Relaxed structures from a DFT study of these cases:
- N on O's site with added H near the interface of amorphous Al2O3 on amorphous InGa3Zn2O8
- N on O's site near the interface of amorphous Al2O3 on amorphous InGa3Zn2O8

They can include metastable forms and reference structures, such as a clean host or a free molecule. Learned potentials proposed many of the starting structures, and made any amorphous part.

A periodic cell (Al52Ga30HIn10NO157Zn20), relaxed in r2SCAN:
271
Lattice="11 0 0 0 11 0 0 0 25.3497" pbc="T T T"
Ga 8.37 3.911 0.221
O 7.873 9.377 0.235
O 0.291 9.904 0.285
In 2.516 3.906 0.43
Zn 7.576 0.329 0.714
Zn 3.595 0.702 0.685
O 5.622 7.199 0.748
Ga 9.594 9.094 0.937
Ga 5.549 5.236 0.952
Ga 3.438 7.343 1.001
O 5.779 3.195 1.197
O 3.691 5.472 1.157
O 8.951 5.472 1.16
O 1.519 7.729 1.204
In 10.988 6.191 1.261
O 8.989 2.834 1.603
O 2.982 2.307 1.692
Zn 10.939 2.867 1.707
O 3.297 10.129 1.737
O 0.369 0.984 1.762
Zn 1.449 9.719 1.907
O 9.005 10.561 2.14
O 6.296 0.364 2.188
O 0.778 4.472 2.35
O 9.89 7.811 2.35
Ga 6.064 2.111 2.611
O 6.033 5.514 2.785
Zn 8.321 6.44 2.76
O 3.943 7.838 2.766
O 7.273 8.025 3.093
Ga 10.312 0.378 3.175
Zn 8.703 3.739 3.242
Ga 5.639 7.299 3.286
Ga 2.842 2.03 3.477
Ga 3.868 9.891 3.452
In 7.316 10.035 3.484
O 0.415 9.849 3.633
O 7.319 2.49 3.914
O 4.675 2.559 3.861
Zn 4.798 4.593 3.891
O 0.981 6.736 3.886
Ga 10.744 8.088 3.981
Ga 1.29 4.834 4.093
O 2.884 0.364 4.153
O 10.072 1.882 4.274
O 8.766 5.285 4.293
Zn 2.832 7.148 4.304
O 5.441 9.794 4.394
O 1.779 2.97 4.605
O 3.14 5.227 4.665
O 8.725 10.71 4.916
O 2.98 8.922 5.033
O 5.191 7.24 5.132
Ga 8.373 1.569 5.173
Zn 1.642 10.355 5.177
Ga 5.543 2.49 5.546
O 5.966 4.294 5.601
O 10.116 8.045 5.68
Zn 10.771 2.938 5.869
O 0.581 4.75 5.858
Ga 4.643 8.86 5.955
O 6.71 1.169 6.051
In 7.88 5.04 6.206
Zn 4.869 5.869 6.38
O 8.807 2.921 6.459
In 2.492 3.881 6.545
O 4.114 2.463 6.732
Zn 10.849 6.389 6.654
In 9.247 9.64 6.711
O 0.708 10.296 6.808
O 4.605 10.456 6.978
O 7.213 9.223 7.248
Ga 6.378 10.844 7.31
O 1.011 2.505 7.466
O 9.255 5.802 7.486
O 6.38 6.054 7.62
O 1.385 7.106 7.638
O 3.713 5.114 7.723
O 4.278 8.085 7.773
Zn 1.539 0.651 7.891
O 9.026 0.346 8.021
Ga 0.97 8.81 7.969
Ga 4.525 1.96 8.444
In 8.136 2.261 8.435
O 6.217 1.197 8.637
O 10.191 8.987 8.589
Zn 3.018 6.724 8.726
Ga 3.95 9.812 8.675
In 6.262 7.854 8.757
O 3.265 0.733 8.883
Ga 5.522 4.859 8.921
O 7.202 4.035 9.057
O 2.155 9.523 9.154
Ga 0.433 2.791 9.254
Zn 8.878 5.183 9.251
O 9.705 3.276 9.498
O 0.399 0.907 9.726
O 4.572 3.332 9.658
O 5.563 9.715 9.663
Ga 9.749 10.942 9.737
O 1.692 4.025 9.801
O 4.904 6.333 9.912
O 7.863 7.294 9.964
Ga 9.569 7.952 9.991
O 10.224 6.297 10.339
Zn 2.253 0.149 10.547
Zn 6.449 0.303 10.461
O 8.324 1.02 10.484
Ga 3.131 3.377 10.817
O 2.358 6.974 10.782
O 9.819 9.52 11.049
In 0.881 5.469 11.206
O 3.273 9.789 11.533
N 2.558 1.789 11.639
In 9.153 2.628 11.623
Zn 7.76 6.302 11.69
Ga 4.297 6.455 11.69
O 10.978 3.617 11.92
O 5.462 0.969 12.006
O 3.523 4.736 12.027
H 3.374 1.446 12.147
O 8.199 4.489 12.131
Ga 2.239 8.398 12.062
O 6.007 6.934 12.339
Zn 4.686 10.245 12.65
O 10.248 1.179 12.83
Ga 1.103 1.433 12.856
Ga 9.874 9.11 12.875
O 8.474 7.855 12.96
O 0.6 8.236 12.991
O 3.52 7.511 13.105
O 0.73 5.589 13.341
Ga 6.162 1.944 13.357
O 1.604 10.81 13.48
O 7.997 2.163 13.616
O 5.956 3.734 13.648
Ga 6.734 8.104 13.574
Al 0.062 4.013 13.652
O 6.272 9.934 13.745
Al 7.828 4.104 13.82
Zn 4.071 4.2 13.756
O 1.234 2.789 14.086
Al 0.707 7.012 14.313
O 9.667 10.027 14.45
Ga 9.441 0.97 14.565
O 9.555 4.044 14.584
O 7.49 5.617 14.78
Al 3.731 7.493 14.924
O 5.469 1.366 15.047
O 4.195 5.697 15.076
O 5.778 7.585 15.122
O 3.381 9.332 15.098
Al 1.951 10.447 15.108
O 2.075 6.795 15.345
O 10.319 7.267 15.33
Al 6.408 10.858 15.292
O 3.28 3.422 15.483
Al 5.878 5.756 15.648
Al 8.769 6.479 15.745
O 8.008 0.373 15.848
Al 1.443 2.483 15.843
O 10.522 1.885 15.913
Al 2.539 5.107 15.902
O 2.297 0.929 16.005
Al 9.955 8.985 15.955
Al 4.781 2.689 16.141
O 0.856 4.258 16.145
O 8.264 8.212 16.082
O 0.675 9.618 16.066
Al 9.873 3.572 16.391
O 5.85 4.092 16.476
O 5.751 9.803 16.507
Al 4.077 9.396 16.745
Al 6.601 8.206 16.752
O 8.149 2.85 16.942
O 9.019 5.166 16.931
O 4.074 7.672 16.995
O 6.718 6.358 17.19
Al 8.029 1.186 17.446
Al 7.366 4.381 17.38
O 4.376 1.919 17.636
O 2.702 5.296 17.641
O 2.927 10.2 17.677
O 1.609 2.504 17.801
Al 1.177 9.61 17.791
Al 2.743 1.016 17.918
O 10.242 9.094 18.122
O 10.367 3.449 18.229
Al 1.239 4.33 18.241
Al 2.932 6.976 18.157
O 6.604 0.603 18.317
O 1.47 7.949 18.253
O 9.419 0.79 18.469
O 6.914 8.535 18.468
O 0.941 0.187 18.609
Al 10.983 1.79 18.56
O 0.185 5.728 18.574
Al 7.321 6.827 18.94
Al 9.542 5.043 18.972
Al 10.82 7.424 18.966
O 7.585 4.761 19.095
O 9.062 6.853 19.096
Al 5.209 1.551 19.202
Al 6.455 10.064 19.392
Al 9.531 10.235 19.356
O 3.479 0.936 19.668
O 4.803 9.35 19.656
O 3.543 6.811 19.783
O 1.941 4.244 20.034
O 6.033 2.906 20.125
O 6.036 6.436 20.096
O 8.035 10.065 20.236
O 0.532 1.884 20.274
Al 1.054 0.141 20.495
Al 6.214 4.694 20.529
O 5.797 0.46 20.619
Al 4.981 7.827 20.647
O 2.18 9.738 20.6
O 9.862 4.699 20.696
O 0.259 7.49 20.686
Al 3.856 10.47 20.68
Al 3.006 5.48 20.79
O 10.507 10.317 20.793
Al 1.384 3.042 21.226
O 4.439 4.601 21.381
Al 6.644 1.814 21.48
Al 1.809 8.141 21.54
Al 0.128 5.821 21.55
O 6.328 8.57 21.629
O 1.889 6.244 21.921
O 3.672 8.203 21.896
Al 7.686 9.56 21.904
O 8.324 2.342 21.973
O 7.259 4.88 22.035
O 2.761 2.445 22.241
Al 8.939 4.201 22.15
O 1.089 0.385 22.293
O 0.514 3.989 22.402
O 3.999 10.932 22.488
Al 10.704 10.169 22.609
Al 4.199 3.395 22.66
O 9.175 9.054 22.739
O 5.696 2.463 22.841
O 9.871 6.034 22.793
O 7.183 0.098 22.855
Al 2.563 0.827 23.047
O 0.894 8.815 23.048
Al 6.65 5.776 23.447
Al 8.52 1.357 23.465
O 5.072 6.388 23.457
Al 4.292 7.915 23.491
Al 5.455 10.807 23.537
Al 9.327 7.473 23.569
O 10.021 0.478 23.891
O 9.323 3.761 23.939
Al 0.09 3.98 24.074
O 7.653 7.116 24.056
O 5.459 9.148 24.16
O 4.095 3.493 24.422
O 2.962 8.027 24.647
O 2.158 0.573 24.707
Al 5.756 2.603 24.765
O 6.7 4.585 24.826
Al 1.133 8.394 24.794
O 5.168 0.875 24.908
O 7.58 1.921 24.869
O 0.969 5.178 25.011
O 10.34 7.709 25.013
O 0.559 2.61 25.094
Al 6.657 8.205 25.081
Al 0.447 0.763 25.238

A periodic cell (Al52Ga30HIn10NO157Zn20, charge +1, net moment 1 μB), relaxed in r2SCAN:
271
Lattice="11 0 0 0 11 0 0 0 25.3497" pbc="T T T"
Ga 8.357 3.88 0.217
O 7.843 9.372 0.247
O 0.284 9.894 0.276
In 2.523 3.903 0.449
Zn 7.537 0.333 0.702
Zn 3.595 0.669 0.692
O 5.589 7.202 0.738
Ga 9.585 9.089 0.911
Ga 5.542 5.244 1.001
Ga 3.454 7.349 1.033
O 5.787 3.207 1.218
O 8.944 5.438 1.17
O 3.682 5.47 1.183
In 10.979 6.178 1.223
O 1.516 7.718 1.206
O 9.01 2.804 1.594
O 2.996 2.284 1.698
Zn 10.959 2.851 1.695
O 3.322 10.066 1.726
O 0.384 0.967 1.765
Zn 1.459 9.707 1.885
O 9.011 10.55 2.122
O 6.299 0.394 2.217
O 0.786 4.468 2.338
O 9.879 7.79 2.313
Ga 6.072 2.143 2.647
Zn 8.301 6.417 2.746
O 6.01 5.524 2.847
O 3.939 7.795 2.851
Ga 10.312 0.365 3.166
Zn 8.75 3.733 3.217
O 7.274 7.979 3.161
In 7.322 10.008 3.433
Ga 2.865 2.015 3.486
Ga 5.634 7.292 3.451
Ga 3.882 9.821 3.452
O 0.423 9.826 3.611
O 4.681 2.588 3.901
O 7.335 2.551 3.935
O 0.993 6.725 3.931
Ga 10.747 8.067 3.924
Zn 4.803 4.627 4.005
O 2.945 0.334 4.137
Ga 1.282 4.809 4.084
O 10.072 1.851 4.298
O 8.789 5.268 4.293
Zn 2.824 7.137 4.442
O 5.469 9.677 4.371
O 1.768 2.933 4.607
O 3.114 5.202 4.763
O 8.699 10.698 4.878
O 3.03 8.918 5.128
Zn 1.668 10.332 5.121
Ga 8.354 1.557 5.16
O 5.188 7.147 5.299
Ga 5.513 2.482 5.598
O 10.035 7.996 5.593
O 5.954 4.292 5.731
O 0.522 4.703 5.824
Zn 10.808 2.869 5.899
O 6.686 1.142 6.01
Ga 4.742 8.864 6
In 7.935 4.976 6.186
O 8.835 2.864 6.506
Zn 10.81 6.374 6.539
In 2.436 3.913 6.56
In 9.141 9.541 6.604
Zn 4.865 5.813 6.668
O 0.626 10.381 6.694
O 4.069 2.5 6.767
O 4.695 10.464 7.021
O 7.108 9.12 7.118
O 1.291 7.247 7.436
Ga 6.507 10.871 7.368
O 9.288 5.748 7.499
O 1.108 2.542 7.594
Zn 1.574 0.687 7.745
O 6.473 5.936 7.784
Ga 0.865 8.93 7.838
O 3.41 5.256 7.874
O 4.376 8.056 7.869
O 8.72 0.166 7.97
Ga 4.547 1.964 8.456
In 8.318 2.198 8.49
O 10.107 8.974 8.546
O 6.258 1.268 8.639
Zn 2.792 7.082 8.648
In 6.351 7.883 8.742
Ga 4.027 9.854 8.689
O 3.274 0.739 8.924
O 2.211 9.423 8.993
Ga 6.124 4.818 9.228
Zn 9.39 5.003 9.248
O 0.339 0.566 9.447
O 7.662 3.955 9.412
Ga 0.772 2.649 9.543
O 4.815 3.437 9.513
O 9.997 3.089 9.573
Ga 9.672 10.778 9.65
O 1.694 4.315 9.724
O 5.641 9.738 9.676
Ga 3.487 4.666 9.826
O 4.91 6.029 10.033
O 7.873 7.305 10.007
Ga 9.604 7.881 9.984
Zn 2.035 0.009 10.374
O 8.378 0.989 10.45
O 10.386 6.298 10.354
Zn 6.482 0.36 10.463
O 2.45 7.117 10.767
O 9.821 9.444 11.043
N 1.708 1.897 11.146
H 2.57 2.395 11.38
In 1.027 5.486 11.351
O 3.206 9.904 11.425
In 9.156 2.651 11.626
Zn 7.767 6.351 11.745
Ga 4.263 6.575 11.779
O 5.42 1.058 11.934
O 3.4 4.858 11.883
O 10.951 3.692 12.057
O 8.228 4.545 12.138
Ga 2.202 8.536 12.109
O 5.98 7.054 12.295
Zn 4.607 10.398 12.584
O 10.127 1.084 12.813
Ga 0.955 1.276 12.82
Ga 9.827 9.116 12.887
O 8.424 7.885 13
O 0.563 8.236 12.987
O 3.495 7.67 13.136
Ga 6.107 2.005 13.311
O 0.813 5.603 13.416
O 1.673 10.736 13.435
O 7.945 2.202 13.574
O 5.915 3.801 13.573
Zn 4.023 4.242 13.593
Ga 6.678 8.194 13.569
O 6.187 10.005 13.71
Al 7.821 4.128 13.805
Al 0.169 4.024 13.878
O 1.293 2.633 13.972
Al 0.705 7.056 14.348
O 9.649 10.028 14.472
Ga 9.366 0.967 14.571
O 9.516 4.033 14.578
O 7.468 5.64 14.758
O 5.425 1.414 15.002
O 4.167 5.729 14.986
Al 3.726 7.55 14.959
O 5.758 7.618 15.114
O 3.398 9.372 15.147
Al 1.967 10.446 15.113
O 10.301 7.277 15.342
Al 6.337 10.899 15.272
O 3.263 3.447 15.405
O 2.074 6.864 15.379
Al 5.848 5.777 15.602
Al 8.739 6.499 15.737
O 7.945 0.411 15.823
Al 1.476 2.484 15.764
O 0.825 4.26 15.775
Al 2.516 5.127 15.818
O 10.493 1.894 15.868
O 2.296 0.934 15.99
Al 9.946 8.994 15.982
O 0.678 9.625 16.049
Al 4.747 2.727 16.102
O 8.251 8.23 16.088
Al 9.793 3.555 16.366
O 5.818 4.124 16.436
O 5.745 9.823 16.506
Al 6.596 8.225 16.752
Al 4.081 9.408 16.804
O 8.102 2.868 16.946
O 8.994 5.176 16.916
O 4.064 7.671 16.998
O 6.697 6.369 17.168
Al 7.982 1.198 17.44
Al 7.323 4.418 17.364
O 4.361 1.954 17.608
O 2.621 5.279 17.571
O 1.596 2.571 17.722
O 2.91 10.227 17.689
Al 1.172 9.63 17.779
Al 2.73 1.049 17.895
Al 2.891 6.958 18.125
O 10.228 9.121 18.092
O 10.376 3.477 18.168
O 1.45 7.964 18.237
O 6.573 0.611 18.319
O 9.401 0.812 18.43
Al 1.26 4.329 18.351
Al 10.965 1.807 18.509
O 6.894 8.54 18.473
O 0.929 0.226 18.57
O 0.187 5.73 18.57
Al 9.524 5.06 18.942
Al 7.305 6.832 18.936
Al 10.809 7.437 18.952
O 7.565 4.786 19.081
O 9.054 6.867 19.063
Al 5.191 1.576 19.186
Al 9.519 10.265 19.333
Al 6.431 10.064 19.413
O 3.454 0.979 19.647
O 4.759 9.367 19.613
O 3.519 6.79 19.746
O 6.024 2.916 20.121
O 1.96 4.242 20.059
O 6.017 6.445 20.094
O 0.531 1.92 20.223
O 8.03 10.114 20.221
Al 1.046 0.172 20.469
Al 6.201 4.705 20.537
O 5.755 0.469 20.612
Al 4.956 7.845 20.612
O 2.171 9.768 20.588
O 9.853 4.708 20.665
O 0.243 7.508 20.671
Al 3.851 10.509 20.66
Al 3.008 5.5 20.817
O 10.505 10.339 20.765
Al 1.373 3.032 21.242
O 4.432 4.606 21.393
Al 6.63 1.816 21.479
Al 0.105 5.836 21.535
Al 1.792 8.165 21.525
O 6.31 8.633 21.549
O 1.861 6.257 21.915
O 3.655 8.191 21.873
Al 7.681 9.589 21.886
O 8.315 2.352 21.961
O 7.252 4.883 22.035
Al 8.94 4.215 22.14
O 1.069 0.43 22.269
O 2.751 2.454 22.256
O 0.48 3.986 22.39
O 3.983 10.938 22.481
Al 10.695 10.189 22.589
Al 4.193 3.398 22.671
O 9.165 9.064 22.717
O 7.172 0.118 22.841
O 5.686 2.462 22.846
O 9.837 6.036 22.765
Al 2.549 0.827 23.046
O 0.894 8.842 23.034
O 5.07 6.397 23.428
Al 8.518 1.379 23.459
Al 6.64 5.769 23.455
Al 9.307 7.479 23.547
Al 4.269 7.911 23.479
Al 5.443 10.815 23.526
O 10.011 0.48 23.883
O 9.319 3.753 23.935
O 7.639 7.123 24.047
Al 0.087 3.954 24.071
O 5.45 9.147 24.127
O 4.091 3.488 24.435
O 2.156 0.545 24.705
O 2.957 8.019 24.651
Al 5.745 2.61 24.777
O 6.688 4.59 24.841
Al 1.136 8.392 24.78
O 5.176 0.867 24.919
O 7.573 1.935 24.869
O 0.968 5.156 24.999
O 10.336 7.703 24.984
O 0.565 2.589 25.088
Al 6.629 8.203 25.07
Al 0.444 0.748 25.235

A periodic cell (Al52Ga30HIn10NO157Zn20, charge +1, net moment 1 μB), relaxed in r2SCAN:
271
Lattice="11 0 0 0 11 0 0 0 25.3497" pbc="T T T"
Ga 8.342 3.918 0.222
O 7.845 9.389 0.219
O 0.262 9.921 0.282
In 2.497 3.922 0.421
Zn 7.525 0.335 0.701
Zn 3.579 0.699 0.676
O 5.593 7.213 0.722
Ga 5.526 5.254 0.949
Ga 9.565 9.108 0.921
Ga 3.423 7.36 0.994
O 8.921 5.485 1.143
O 5.773 3.211 1.203
O 3.668 5.487 1.154
In 10.956 6.21 1.232
O 1.498 7.741 1.188
O 8.956 2.845 1.613
O 2.968 2.314 1.67
Zn 10.904 2.89 1.688
O 3.268 10.13 1.731
O 0.34 1.009 1.757
Zn 1.421 9.712 1.897
O 8.957 10.571 2.129
O 6.245 0.369 2.181
O 0.752 4.492 2.322
O 9.845 7.814 2.325
Ga 6.016 2.114 2.614
Zn 8.279 6.429 2.749
O 5.994 5.53 2.79
O 3.913 7.846 2.773
Ga 10.264 0.398 3.142
O 7.237 8.018 3.12
Zn 8.657 3.712 3.264
Ga 5.599 7.304 3.323
Ga 2.796 2.035 3.449
Ga 3.833 9.896 3.449
In 7.262 10.035 3.465
O 0.351 9.851 3.593
O 7.25 2.478 3.948
O 4.624 2.567 3.858
Zn 4.75 4.597 3.879
O 0.935 6.753 3.883
Ga 10.684 8.093 3.961
O 2.843 0.374 4.136
Ga 1.241 4.851 4.064
O 9.994 1.876 4.269
O 8.712 5.273 4.297
Zn 2.786 7.166 4.312
O 5.394 9.812 4.411
O 1.725 2.974 4.572
O 3.09 5.233 4.66
O 8.632 10.71 4.921
O 2.923 8.942 5.041
Zn 1.569 10.369 5.11
Ga 8.306 1.556 5.203
O 5.123 7.256 5.156
Ga 5.49 2.488 5.544
O 5.896 4.299 5.606
O 10.04 8.038 5.658
Zn 10.717 2.936 5.815
O 0.517 4.737 5.822
Ga 4.589 8.889 5.97
O 6.654 1.195 6.133
In 7.814 5.02 6.201
Zn 4.807 5.876 6.394
O 8.764 2.906 6.486
In 2.451 3.9 6.49
Zn 10.744 6.355 6.598
O 4.048 2.469 6.726
In 9.112 9.621 6.681
O 0.534 10.341 6.686
O 4.514 10.484 7.009
O 7.088 9.206 7.226
O 0.965 2.497 7.421
Ga 6.294 10.849 7.378
O 9.188 5.76 7.499
O 1.301 7.095 7.528
O 6.313 6.037 7.64
Zn 1.537 0.624 7.722
O 3.627 5.126 7.734
O 4.207 8.083 7.788
Ga 0.828 8.796 7.767
O 8.866 0.313 8.051
Ga 4.445 1.968 8.442
In 8.027 2.251 8.45
O 10.096 8.95 8.514
O 6.115 1.196 8.707
Zn 2.903 6.75 8.674
Ga 3.861 9.805 8.689
In 6.187 7.848 8.766
O 3.132 0.81 8.906
Ga 5.45 4.865 8.936
O 2.014 9.611 8.872
O 7.122 4.019 9.094
Ga 0.342 2.776 9.15
Zn 8.77 5.16 9.263
O 9.634 3.232 9.562
O 5.486 9.718 9.638
O 0.251 0.915 9.705
O 4.481 3.348 9.651
Ga 9.605 10.923 9.742
O 1.544 3.97 9.92
O 4.875 6.337 9.948
Ga 9.497 7.943 9.935
O 7.788 7.312 9.975
Zn 1.904 0.073 10.334
O 10.094 6.274 10.36
O 8.207 0.975 10.545
Zn 6.309 0.247 10.552
O 2.213 7.006 10.634
Ga 3.091 3.359 10.841
O 9.8 9.499 11.01
In 0.806 5.569 11.184
O 3.022 9.826 11.254
N 2.382 1.733 11.566
In 9.062 2.557 11.661
Zn 7.819 6.312 11.735
Ga 4.41 6.424 11.737
H 0.636 3.12 11.764
Ga 2.224 8.366 11.935
O 5.337 1.051 12.043
O 3.519 4.721 12.034
O 10.893 3.668 12.063
O 8.217 4.459 12.133
O 6.066 6.909 12.413
Zn 3.707 0.17 12.467
O 10.262 1.06 12.81
Ga 1.067 1.267 12.918
Ga 9.84 9.108 12.856
O 3.517 7.532 12.995
O 8.498 7.837 12.967
O 0.627 8.322 12.969
O 0.706 5.651 13.289
Ga 6.182 1.861 13.421
Ga 6.738 8.243 13.543
O 2.043 10.867 13.547
O 8.031 2.106 13.615
O 6.005 3.677 13.665
Zn 4.148 4.174 13.742
Al 7.831 4.109 13.825
O 6.564 10.041 13.777
O 1.312 2.71 13.985
Al 0.193 4.104 13.96
Al 0.747 7.082 14.277
O 9.738 10.026 14.451
Ga 9.42 0.935 14.598
O 9.534 4.029 14.595
O 7.509 5.62 14.784
Al 3.796 7.529 14.834
O 4.231 5.722 15.005
O 5.515 1.359 15.119
O 5.803 7.624 15.11
O 3.483 9.298 15.162
Al 2.115 10.427 15.242
O 2.136 6.851 15.278
O 10.367 7.274 15.32
Al 6.469 10.834 15.322
O 3.319 3.437 15.465
Al 5.899 5.808 15.634
O 0.891 4.325 15.745
Al 8.804 6.489 15.724
Al 1.527 2.53 15.791
Al 2.583 5.16 15.835
O 8.063 0.378 15.911
O 10.548 1.919 15.873
O 2.338 0.979 16.025
Al 10.001 8.989 15.959
O 8.322 8.213 16.102
O 0.731 9.637 16.052
Al 4.815 2.709 16.16
Al 9.778 3.536 16.393
O 5.843 4.141 16.476
O 5.804 9.798 16.555
Al 6.665 8.217 16.764
Al 4.153 9.332 16.833
O 9.031 5.176 16.928
O 8.114 2.869 16.963
O 4.135 7.617 17.063
O 6.75 6.375 17.189
Al 7.351 4.436 17.382
Al 8.017 1.203 17.489
O 2.645 5.292 17.587
O 2.938 10.217 17.613
O 4.382 1.966 17.659
O 1.623 2.605 17.735
Al 1.198 9.625 17.795
Al 2.757 1.05 17.908
O 10.28 9.129 18.11
O 10.394 3.48 18.172
Al 2.934 6.957 18.159
O 1.488 7.958 18.243
O 6.601 0.616 18.348
Al 1.295 4.345 18.375
O 9.445 0.827 18.463
Al 0.002 1.819 18.514
O 6.951 8.54 18.494
O 0.986 0.243 18.561
O 0.214 5.733 18.581
Al 9.554 5.064 18.954
Al 7.34 6.836 18.958
Al 10.841 7.439 18.962
O 7.595 4.785 19.099
O 9.089 6.869 19.082
Al 5.209 1.564 19.214
Al 9.542 10.267 19.341
Al 6.455 10.053 19.425
O 4.771 9.362 19.593
O 3.463 0.952 19.66
O 3.536 6.79 19.786
O 6.042 2.908 20.137
O 1.976 4.257 20.084
O 6.036 6.444 20.098
O 0.558 1.928 20.225
O 8.056 10.139 20.232
Al 1.078 0.18 20.465
Al 6.217 4.7 20.536
O 5.762 0.456 20.631
Al 4.973 7.844 20.607
O 2.18 9.76 20.576
O 9.875 4.709 20.678
O 0.27 7.504 20.681
Al 3.866 10.485 20.671
O 10.536 10.343 20.76
Al 3.025 5.506 20.853
Al 1.383 3.039 21.257
O 4.453 4.606 21.401
Al 6.647 1.805 21.492
Al 1.805 8.172 21.533
O 6.33 8.654 21.522
Al 0.126 5.839 21.554
O 1.883 6.27 21.949
O 3.674 8.227 21.868
Al 7.695 9.607 21.889
O 8.327 2.361 21.963
O 7.262 4.891 22.032
Al 8.942 4.217 22.138
O 1.085 0.439 22.261
O 2.764 2.459 22.257
O 0.496 3.998 22.403
O 3.983 10.941 22.486
Al 10.707 10.207 22.584
Al 4.206 3.397 22.671
O 9.178 9.08 22.713
O 7.179 0.136 22.841
O 9.854 6.045 22.777
O 5.694 2.459 22.85
Al 2.555 0.836 23.047
O 0.897 8.86 23.034
Al 6.639 5.785 23.439
O 5.069 6.419 23.417
Al 8.528 1.402 23.469
Al 9.313 7.494 23.545
Al 4.272 7.935 23.475
Al 5.447 10.831 23.523
O 10.022 0.503 23.874
O 9.306 3.763 23.937
O 7.639 7.137 24.026
Al 0.071 3.989 24.076
O 5.458 9.161 24.115
O 4.093 3.506 24.429
O 2.949 8.047 24.635
O 2.137 0.57 24.7
Al 5.745 2.614 24.773
O 6.677 4.602 24.823
Al 1.118 8.418 24.78
O 5.162 0.879 24.911
O 7.569 1.938 24.872
O 0.952 5.193 24.996
O 10.326 7.728 24.987
O 0.548 2.622 25.09
Al 6.636 8.215 25.057
Al 0.43 0.776 25.235
